DFT results

crystal, case, method, remark, "base-10 logarithm of the equilibrium fractional coverage of the intact adsorbate at 250 °C, without reactions"
"amorphous SiO2 with 4.1 OH per nm², carrying the product of O-H* + MoOF4 → O-MoOF3* + HF", "H2 adsorbed, 1.45 nm² cell, gas at 10 Pa", transition-state theory on ωB97M-V//r²SCAN+rVV10, not checked against measurements; one patch of a glass that a learned potential made; the slab has a lower form, -6.8